Calculated properties

Task: estimate the DFT-r2SCAN result for the 13 O atoms (those within 4 Å of the defect) at an O vacancy (charge +2; the missing O was bonded to 1 In, 1 Ga and 1 Zn; nearest metals Zn at 2.0 Å, In at 2.3 Å, Ga at 2.9 Å, Zn at 3.2 Å and Ga at 3.3 Å) in low-density amorphous structure of InGaZnO$_{4}$ at 4.75 grams per cubic centimetre (remark: not checked against measurements; a learned potential made the glass; without the cell's charged background, about 0.2 eV higher per unit of positive charge).
Answer: average initial-state O 1s core-level binding energy shift relative to the same atoms in the defect-free structure 0.22 eV